Calculated properties

Q: What does r2SCAN meta-GGA give for YPO4 in P21/c?
A: The Y phonon band center is 174 cm^-1, the P phonon band center is 652 cm^-1 and the O phonon band center is 517 cm^-1.

Q: What does r2SCAN meta-GGA give for tetragonal Na3PO4?
A: The Na phonon band center is 195 cm^-1, the P phonon band center is 638 cm^-1 and the O phonon band center is 476 cm^-1.